DFT results

- manganese chromium fluoride (Mn4CrF10) [R-3m, no. 166]: r2SCAN+U calculated VBM–CBM gap 1.5 eV
- rubidium barium cobalt hydride (RbBaCoH6) [F-43m, no. 216]: r2SCAN calculated VBM–CBM gap 2.3 eV
- La2SeCl2 [R-3m]: HSE06 calculated VBM–CBM gap 0.0 eV
- Ba6YCu3O11 [Cm]: HSE06 calculated VBM–CBM gap 1.4 eV
- C12H20MnN6O8S2 [C2/m, no. 12]: HSE06 calculated VBM–CBM gap 2.6 eV
- cesium rubidium gold oxide (Cs2Rb4Au2O) [I4/mmm, no. 139]: r2SCAN calculated VBM–CBM gap 0.0 eV
- BaFe2I8 [C2/m]: HSE06 calculated VBM–CBM gap 2.1 eV
- lithium nickel chromium sulfide (Li3NiCr3S8) [R-3m, no. 166]: HSE06 calculated VBM–CBM gap 0.8 eV
- PdCrSbO6 [P4_2nm, no. 102]: HSE06 calculated VBM–CBM gap 2.1 eV
- Ti4InAlC2 [P-6m2]: r2SCAN calculated VBM–CBM gap 0.0 eV
- rubidium copper chromium fluoride (RbCuCrF6) [C2, no. 5]: HSE06 calculated VBM–CBM gap 4.2 eV
- NiPt(CN)6 [Fm-3m]: HSE06 calculated VBM–CBM gap 6.1 eV